Relaxed structures from a DFT study of As on Ga's site at the perfect screw dislocation in GaP (F-43m)

They can include metastable forms and reference structures, such as a clean host or a free molecule. Learned potentials proposed many of the starting structures, and made any amorphous part.

The defect in the dipole's cell (AsGa287P288, charge -2), relaxed in r2SCAN:
576
Lattice="20.4179 -18.8984 1.9269 19.8643 18.8984 -1.9277 0 0 15.4207" pbc="T T T"
Ga 28.948 9.835 -0.924
Ga 13.307 6.636 -0.654
P 13.31 8.993 -0.726
P 26.705 9.105 -0.715
Ga 15.537 9.79 -0.574
Ga 24.453 13.035 -0.565
P 17.799 5.883 -0.485
P 24.481 5.949 -0.542
Ga 20.021 6.693 -0.469
P 20.013 9.053 -0.506
Ga 22.237 9.862 -0.542
P 15.538 12.145 -0.536
P 22.23 12.224 -0.48
Ga 17.754 12.957 -0.448
Ga 17.826 3.527 -0.347
P 17.735 15.313 -0.299
Ga 19.94 16.135 -0.271
Ga 39.138 0.377 0.045
Ga 28.744 0.604 0.046
P 19.864 18.49 -0.005
Ga 32.473 0.281 0.101
Ga 5.564 0.462 0.108
Ga 13.576 -2.844 0.368
Ga 26.925 -2.717 0.416
P 5.475 2.809 0.377
Ga 34.594 3.467 0.447
P 32.383 2.644 0.627
Ga 7.699 3.563 0.609
P 11.394 -3.735 0.666
P 7.702 5.933 0.706
P 29.236 -6.67 0.781
Ga 11.351 -6.055 0.751
Ga 30.088 6.671 0.881
P 9.943 9.048 0.934
Ga 9.935 6.685 1.019
P 30.084 9.04 0.956
P 9.091 -6.7 1.083
Ga 31.474 -5.922 1.119
P 31.462 -3.572 1.136
Ga 27.819 3.683 1.243
P 27.825 6.013 1.183
Ga 12.184 9.799 1.161
Ga 25.59 9.887 1.25
P 12.236 2.68 1.29
P 14.441 5.854 1.315
P 25.592 12.254 1.319
Ga 16.667 6.656 1.419
Ga 23.366 6.725 1.396
P 16.662 9.014 1.37
P 23.362 9.088 1.372
Ga 18.885 9.822 1.421
Ga 14.411 12.936 1.38
P 4.558 -3.499 1.529
Ga 33.671 -2.814 1.537
Ga 6.768 -2.663 1.46
P 10.301 -0.552 1.505
P 25.618 2.809 1.51
Ga 14.454 3.494 1.462
P 21.142 5.917 1.468
P 18.878 12.181 1.473
Ga 21.095 12.993 1.47
P 18.947 2.738 1.616
Ga 21.163 3.555 1.599
P 21.065 15.35 1.626
Ga 12.438 0.356 1.843
Ga 25.553 0.441 1.776
P 16.814 -0.438 1.943
P 23.384 -0.381 1.894
Ga 2.189 0.42 1.941
Ga 19.019 0.384 1.889
P 33.588 -0.48 1.999
P 6.688 -0.324 2.013
Ga 35.792 0.333 1.999
P 19.22 -16.162 2.225
Ga 21.431 -15.342 2.231
P 21.341 -3.547 2.191
Ga 16.886 -2.796 2.184
Ga 23.562 -2.728 2.221
P 19.151 -6.717 2.347
Ga 21.375 -5.905 2.345
P 14.672 -3.609 2.315
P 35.729 2.693 2.331
Ga 4.358 3.589 2.316
P 21.414 -12.98 2.359
Ga 16.937 -12.254 2.411
Ga 23.636 -12.171 2.425
P 23.637 -9.809 2.447
Ga 19.159 -9.08 2.4
Ga 14.683 -5.97 2.447
P 28.118 -3.486 2.446
P 14.714 -13.057 2.512
P 16.934 -9.888 2.454
P 25.866 -6.638 2.487
Ga 10.197 -2.801 2.504
Ga 25.863 -8.995 2.568
Ga 28.109 -5.848 2.645
As 28.803 0.568 2.637
P 8.824 2.888 2.621
Ga 31.271 3.473 2.649
Ga 12.459 -9.118 2.665
P 12.461 -6.759 2.675
P 31.21 5.85 2.751
Ga 8.744 0.568 2.899
Ga 28.954 9.844 2.934
Ga 30.346 -2.695 3.002
P 11.081 5.874 3.013
P 32.606 -6.748 3.071
Ga 7.966 -5.864 3.071
P 28.979 2.857 3.121
Ga 11.076 3.504 3.114
P 13.31 9.006 3.127
P 7.989 -3.485 3.229
Ga 13.312 6.647 3.202
Ga 26.709 6.741 3.155
P 26.711 9.102 3.15
P 24.484 5.946 3.318
P 20.009 9.048 3.348
Ga 15.537 9.798 3.281
Ga 22.232 9.857 3.314
P 15.534 12.153 3.319
Ga 24.449 13.028 3.285
Ga 24.501 3.583 3.437
P 17.79 5.874 3.37
Ga 20.014 6.687 3.387
P 22.227 12.218 3.373
Ga 17.752 12.961 3.408
P 34.818 -3.612 3.451
Ga 3.409 -2.723 3.515
P 15.587 2.7 3.45
P 22.283 2.775 3.545
Ga 17.812 3.513 3.51
Ga 37.023 -2.798 3.572
P 17.729 15.318 3.557
Ga 19.935 16.139 3.587
P 26.783 -0.304 3.694
P 3.267 -0.377 3.847
P 20.136 -0.411 3.836
Ga 15.625 0.354 3.813
Ga 22.327 0.419 3.806
P 13.378 -0.461 3.917
P 36.977 -0.445 3.86
Ga 5.445 0.43 3.925
Ga 39.168 0.379 3.886
P 19.862 18.493 3.865
Ga 32.413 0.285 3.995
P 22.562 -16.123 4.135
P 18.007 -3.587 4.123
Ga 20.22 -2.767 4.09
P 30.209 -0.585 4.055
Ga 18.079 -15.39 4.186
P 24.73 -3.475 4.203
Ga 13.525 -2.812 4.222
P 5.486 2.801 4.232
P 18.065 -13.023 4.318
Ga 20.287 -12.209 4.296
P 20.286 -9.844 4.329
P 22.511 -6.666 4.296
Ga 18.03 -5.947 4.269
Ga 26.986 -2.673 4.278
Ga 34.57 3.456 4.321
P 24.762 -12.95 4.357
Ga 15.811 -9.12 4.399
Ga 22.513 -9.03 4.359
P 15.81 -6.757 4.36
Ga 24.744 -5.846 4.376
Ga 13.587 -12.287 4.484
Ga 26.986 -12.154 4.522
P 13.588 -9.923 4.545
P 26.992 -9.797 4.519
P 11.279 -3.512 4.502
P 32.348 2.644 4.511
Ga 7.689 3.679 4.503
P 29.239 -6.673 4.638
Ga 11.301 -5.91 4.599
P 7.686 6.008 4.574
Ga 29.23 -9.032 4.733
Ga 30.082 6.649 4.747
P 30.08 9.023 4.807
P 9.945 9.057 4.788
P 9.083 -6.681 4.944
Ga 9.939 6.698 4.87
Ga 31.488 -5.946 4.963
P 31.491 -3.614 4.979
P 27.845 5.901 5.024
Ga 12.185 9.805 5.019
Ga 25.581 9.889 5.102
P 12.223 2.632 5.176
Ga 27.839 3.523 5.18
P 14.433 5.839 5.172
P 16.659 9.01 5.223
P 23.357 9.082 5.226
P 25.577 12.247 5.176
Ga 14.409 12.939 5.24
Ga 6.786 -2.697 5.289
Ga 14.445 3.471 5.328
P 21.138 5.916 5.322
Ga 16.661 6.649 5.274
Ga 23.362 6.719 5.253
Ga 18.883 9.822 5.276
P 18.88 12.182 5.326
Ga 21.099 12.997 5.324
P 4.563 -3.512 5.378
Ga 33.689 -2.815 5.385
P 25.606 2.793 5.374
Ga 8.714 0.527 5.518
P 18.946 2.737 5.467
Ga 21.163 3.556 5.455
P 21.074 15.357 5.477
P 16.812 -0.446 5.738
P 23.467 -0.37 5.742
Ga 19.008 0.381 5.713
Ga 25.691 0.444 5.659
P 33.67 -0.482 5.815
P 6.578 -0.37 5.8
Ga 35.844 0.329 5.819
Ga 2.196 0.421 5.829
Ga 12.348 0.319 5.913
P 21.348 -3.542 6.047
Ga 16.877 -2.8 6.024
P 19.223 -16.162 6.078
Ga 21.433 -15.345 6.082
P 14.665 -3.618 6.138
Ga 23.569 -2.72 6.077
P 21.419 -12.982 6.212
P 19.151 -6.716 6.206
Ga 21.376 -5.903 6.202
P 35.738 2.686 6.183
Ga 4.356 3.588 6.156
Ga 16.929 -12.258 6.27
Ga 23.64 -12.17 6.279
P 16.932 -9.89 6.315
P 23.639 -9.809 6.301
Ga 19.157 -9.08 6.258
P 25.871 -6.645 6.341
Ga 14.68 -5.979 6.288
P 28.134 -3.481 6.324
P 14.705 -13.066 6.38
Ga 25.869 -9.007 6.418
P 8.819 2.767 6.411
Ga 12.453 -9.126 6.489
P 12.452 -6.762 6.471
Ga 28.111 -5.843 6.501
Ga 10.195 -2.896 6.571
Ga 31.177 3.449 6.564
P 31.206 5.841 6.618
Ga 28.948 9.829 6.785
P 32.605 -6.746 6.933
Ga 7.946 -5.878 6.937
Ga 30.392 -2.766 6.87
P 10.286 -0.57 6.91
P 30.527 -0.466 6.897
Ga 11.038 3.508 6.943
P 11.066 5.873 6.863
Ga 26.711 6.728 6.972
P 13.308 8.997 6.979
P 26.708 9.088 6.984
P 7.949 -3.513 7.114
P 28.947 2.752 7.065
Ga 13.306 6.64 7.054
Ga 15.535 9.792 7.135
Ga 24.452 13.036 7.145
P 17.798 5.884 7.225
P 24.485 5.936 7.167
Ga 20.02 6.693 7.243
P 20.012 9.054 7.204
Ga 22.236 9.862 7.168
P 15.535 12.147 7.172
P 22.228 12.225 7.23
P 34.817 -3.609 7.312
P 15.613 2.705 7.31
Ga 24.504 3.573 7.314
Ga 17.752 12.958 7.262
Ga 37.019 -2.797 7.433
Ga 3.42 -2.715 7.365
P 22.28 2.771 7.398
Ga 17.825 3.527 7.364
P 17.733 15.315 7.41
Ga 19.939 16.137 7.439
P 26.705 -0.394 7.632
Ga 22.321 0.412 7.633
P 3.35 -0.366 7.711
P 20.111 -0.407 7.678
P 36.954 -0.445 7.728
Ga 15.786 0.363 7.662
Ga 39.142 0.378 7.747
P 19.862 18.491 7.703
P 13.636 -0.488 7.753
Ga 32.471 0.258 7.842
Ga 5.563 0.462 7.818
Ga 20.212 -2.762 7.94
P 22.559 -16.121 7.994
Ga 18.08 -15.388 8.039
P 17.994 -3.579 7.976
Ga 28.822 0.518 8.038
Ga 20.287 -12.213 8.147
Ga 18.022 -5.941 8.123
P 24.694 -3.52 8.057
Ga 13.575 -2.845 8.078
Ga 26.924 -2.714 8.135
P 5.475 2.809 8.086
P 18.068 -13.024 8.171
P 24.762 -12.949 8.216
P 20.284 -9.851 8.183
Ga 22.509 -9.041 8.214
P 15.798 -6.746 8.216
P 22.5 -6.683 8.151
Ga 24.728 -5.874 8.229
Ga 34.574 3.461 8.169
Ga 13.57 -12.271 8.346
Ga 15.802 -9.112 8.256
Ga 7.698 3.563 8.319
Ga 26.981 -12.139 8.406
P 13.571 -9.895 8.401
P 26.988 -9.787 8.388
P 11.393 -3.737 8.376
P 32.369 2.637 8.365
P 7.702 5.932 8.416
P 29.238 -6.674 8.495
Ga 11.35 -6.057 8.46
Ga 29.231 -9.033 8.592
Ga 30.084 6.675 8.599
P 9.943 9.045 8.646
Ga 9.934 6.684 8.73
P 30.085 9.044 8.667
P 9.09 -6.705 8.791
Ga 31.482 -5.942 8.828
P 31.487 -3.605 8.846
P 27.824 6.008 8.886
Ga 12.185 9.793 8.873
P 12.236 2.68 9
Ga 27.846 3.672 8.971
P 14.44 5.856 9.025
Ga 25.593 9.881 8.95
P 25.593 12.25 9.024
Ga 16.666 6.657 9.129
Ga 23.369 6.723 9.103
P 16.66 9.015 9.079
P 23.363 9.086 9.078
Ga 18.883 9.824 9.131
Ga 14.412 12.931 9.093
P 4.557 -3.499 9.239
Ga 33.685 -2.82 9.248
Ga 6.767 -2.663 9.171
P 10.3 -0.552 9.215
P 25.636 2.788 9.225
Ga 14.453 3.496 9.172
P 21.144 5.915 9.176
P 18.875 12.182 9.183
Ga 21.093 12.994 9.181
P 18.947 2.738 9.326
Ga 21.164 3.553 9.31
P 21.063 15.352 9.337
Ga 25.587 0.407 9.511
P 23.394 -0.383 9.602
Ga 12.438 0.356 9.553
Ga 19.02 0.383 9.598
P 33.641 -0.489 9.705
P 16.815 -0.438 9.652
P 6.686 -0.324 9.724
Ga 35.823 0.335 9.701
Ga 2.187 0.42 9.651
P 19.22 -16.162 9.933
Ga 21.431 -15.341 9.94
P 21.338 -3.55 9.899
Ga 16.886 -2.795 9.893
Ga 23.558 -2.729 9.931
P 14.672 -3.608 10.024
P 35.735 2.693 10.04
Ga 4.357 3.589 10.026
P 21.414 -12.98 10.069
Ga 16.934 -12.256 10.122
Ga 23.635 -12.172 10.134
Ga 19.157 -9.081 10.11
P 19.149 -6.719 10.057
Ga 21.372 -5.907 10.055
P 14.713 -13.06 10.227
P 16.933 -9.889 10.165
P 23.636 -9.811 10.157
P 25.867 -6.641 10.198
Ga 14.684 -5.968 10.157
P 28.125 -3.484 10.159
Ga 10.197 -2.802 10.213
Ga 25.863 -8.996 10.279
P 8.823 2.887 10.332
Ga 12.459 -9.115 10.376
P 12.462 -6.756 10.385
Ga 28.108 -5.841 10.356
Ga 31.227 3.5 10.388
Ga 28.864 0.597 10.482
P 31.223 5.874 10.466
Ga 8.743 0.567 10.609
Ga 28.955 9.85 10.643
Ga 30.377 -2.73 10.707
P 11.08 5.873 10.724
P 32.61 -6.76 10.786
Ga 7.966 -5.865 10.778
Ga 11.076 3.504 10.825
P 13.31 9.004 10.842
P 7.989 -3.486 10.938
P 28.972 2.907 10.86
Ga 13.312 6.646 10.915
Ga 26.708 6.752 10.854
P 26.711 9.111 10.856
P 24.486 5.946 11.024
Ga 15.537 9.796 10.993
Ga 22.234 9.857 11.021
P 15.534 12.151 11.033
Ga 24.451 13.025 10.992
Ga 24.51 3.58 11.135
P 17.791 5.874 11.079
Ga 20.015 6.687 11.095
P 20.009 9.048 11.057
P 22.227 12.218 11.081
Ga 17.751 12.961 11.121
P 34.822 -3.618 11.167
Ga 3.407 -2.723 11.225
P 15.587 2.701 11.16
Ga 17.812 3.514 11.219
Ga 37.024 -2.799 11.285
P 22.287 2.775 11.253
P 17.727 15.318 11.272
Ga 19.933 16.139 11.3
P 26.811 -0.305 11.43
P 20.136 -0.41 11.544
Ga 15.625 0.355 11.522
Ga 22.327 0.417 11.507
P 13.378 -0.459 11.627
P 3.264 -0.377 11.558
P 36.985 -0.446 11.576
Ga 5.443 0.429 11.636
Ga 39.173 0.379 11.601
P 19.861 18.493 11.582
P 30.341 -0.656 11.684
Ga 32.461 0.255 11.686
P 22.562 -16.123 11.845
P 18.007 -3.585 11.833
Ga 20.22 -2.766 11.798
Ga 18.081 -15.388 11.896
P 24.721 -3.489 11.908
Ga 13.525 -2.81 11.932
P 5.486 2.8 11.943
P 18.067 -13.022 12.028
Ga 20.288 -12.209 12.006
P 20.285 -9.845 12.039
P 22.507 -6.671 12.005
Ga 18.032 -5.944 11.979
Ga 26.955 -2.638 11.957
Ga 34.572 3.458 12.027
P 24.761 -12.95 12.068
Ga 15.815 -9.113 12.109
Ga 22.511 -9.033 12.069
P 15.812 -6.752 12.07
Ga 24.737 -5.85 12.083
Ga 13.59 -12.272 12.196
Ga 26.986 -12.155 12.233
P 26.991 -9.798 12.23
P 11.28 -3.51 12.212
P 32.361 2.631 12.204
Ga 7.688 3.678 12.214
P 13.594 -9.911 12.257
P 29.241 -6.675 12.348
Ga 11.302 -5.907 12.309
P 7.685 6.008 12.284
Ga 29.229 -9.032 12.444
Ga 30.08 6.668 12.45
P 30.082 9.039 12.519
P 9.945 9.056 12.499
Ga 9.938 6.697 12.582
P 9.084 -6.676 12.653
Ga 31.497 -5.969 12.689
P 31.502 -3.649 12.696
P 27.832 5.961 12.749
Ga 12.186 9.799 12.738
Ga 27.838 3.596 12.826
Ga 25.581 9.891 12.811
P 12.223 2.632 12.886
P 14.434 5.838 12.884
P 16.661 9.009 12.934
P 23.358 9.084 12.935
P 25.578 12.249 12.886
Ga 6.786 -2.698 12.999
Ga 14.446 3.47 13.039
P 21.139 5.917 13.031
Ga 16.662 6.648 12.984
Ga 23.363 6.722 12.956
Ga 18.885 9.821 12.986
P 18.881 12.181 13.037
Ga 14.409 12.935 12.955
Ga 21.101 12.995 13.034
P 4.564 -3.514 13.086
Ga 33.688 -2.827 13.102
P 25.617 2.811 13.077
Ga 8.713 0.526 13.228
P 18.947 2.738 13.176
Ga 21.164 3.556 13.158
P 21.075 15.356 13.188
Ga 25.67 0.451 13.305
P 16.812 -0.445 13.448
Ga 19.008 0.382 13.421
P 33.69 -0.489 13.535
P 6.577 -0.371 13.51
P 23.456 -0.366 13.454
Ga 35.857 0.327 13.54
Ga 2.195 0.42 13.542
Ga 12.348 0.32 13.623
Ga 16.879 -2.799 13.735
P 19.227 -16.162 13.786
Ga 21.436 -15.344 13.793
P 14.667 -3.615 13.849
P 21.346 -3.542 13.757
Ga 23.566 -2.718 13.776
P 21.42 -12.982 13.923
P 19.152 -6.715 13.917
Ga 21.376 -5.902 13.911
P 35.747 2.687 13.887
Ga 4.356 3.589 13.867
Ga 16.932 -12.255 13.98
Ga 23.641 -12.169 13.99
P 16.934 -9.887 14.025
P 23.639 -9.809 14.011
Ga 19.158 -9.078 13.968
P 25.87 -6.644 14.048
Ga 14.682 -5.975 13.998
P 28.115 -3.475 14.013
P 14.71 -13.062 14.088
Ga 25.87 -9.006 14.128
P 8.819 2.766 14.122
Ga 12.455 -9.117 14.198
P 12.454 -6.754 14.182
Ga 28.109 -5.838 14.205
Ga 31.21 3.457 14.234
Ga 10.196 -2.895 14.282
P 31.207 5.847 14.318
Ga 30.366 -2.778 14.547
Ga 7.947 -5.876 14.647
P 10.287 -0.569 14.621
P 30.503 -0.46 14.603
P 11.066 5.872 14.574
P 32.607 -6.753 14.66
P 28.941 2.837 14.746
Ga 11.038 3.507 14.654
Ga 26.701 6.752 14.69
P 7.949 -3.512 14.824
P 34.814 -3.613 15.031
P 15.614 2.704 15.021
Ga 24.498 3.588 15
Ga 37.016 -2.798 15.149
Ga 3.422 -2.717 15.075
P 22.279 2.777 15.107
P 26.659 -0.389 15.326
Ga 22.314 0.418 15.337
P 3.352 -0.367 15.422
P 20.108 -0.405 15.39
Ga 15.787 0.363 15.372
P 13.636 -0.488 15.464
P 36.947 -0.447 15.454
P 22.559 -16.12 15.705
Ga 18.087 -15.386 15.748
P 17.995 -3.578 15.687
Ga 20.213 -2.761 15.65
Ga 18.023 -5.94 15.834
P 24.693 -3.514 15.763
P 18.071 -13.023 15.882
P 24.763 -12.949 15.926
Ga 20.29 -12.211 15.858
P 20.286 -9.849 15.894
Ga 22.511 -9.039 15.924
P 15.799 -6.745 15.926
P 22.502 -6.679 15.861
Ga 24.73 -5.871 15.936
Ga 13.575 -12.268 16.049
Ga 15.804 -9.111 15.965
Ga 26.982 -12.138 16.116
P 13.573 -9.893 16.11
P 26.989 -9.785 16.098
Ga 29.232 -9.03 16.301
